rhombohedral Y5Sn3N8 (R-3m, rhombohedral) by HSE06 -> atomic volume 14.4 Å3/atom
monoclinic MgCdAgInS4 (Cm, monoclinic), applied [001]–[010] shear of +3.6% by MS0 -> theoretical direct band gap 0.848 eV
MgCu2ZnO4 (Pmm2) by rev-vdW-DF2 -> density 5.288 g/cm3, mean nearest-neighbour (NN) spacing 1.981 Å, a-axis length 5.421 Å, lattice parameter b 5.455 Å, lattice parameter c 2.981 Å, mean bond length between the Cu site and its 4 nearest neighbours 1.971 Å
monoclinic Ti3Ta2N4 (C2/m, monoclinic), P = 4 GPa by PBEsol+DMFT -> largest long-lived d-shell local moment in the paramagnetic state 0.090 Bohr magnetons, largest instantaneous d-shell magnetic moment 1.450 Bohr magnetons, effective mass enhancement 1.101
LuNi6Se8 (Fm-3m), on the lattice of LuCu6Se8 by HSE06 -> DOS within ~0.4 eV of EF 0.482 states/eV per atom
orthorhombic ordered Zr0.5Hf0.5O2 (Pmmm, orthorhombic) by PBEsol -> atomic volume 12.5 Å3/atom
monoclinic In3Ga4P6As (Cm, monoclinic), biaxially strained by -2.25% in the (100) plane by LAK -> theoretical direct band gap 2.013 eV
orthorhombic InAl7N2P6 (Pmm2, orthorhombic), +1.2% [010] uniaxial strain by PET-OMAD-S (machine-learned potential) -> strain energy per atom 1.119 meV atom⁻¹, uniaxial stress (tension positive) 1.653 GPa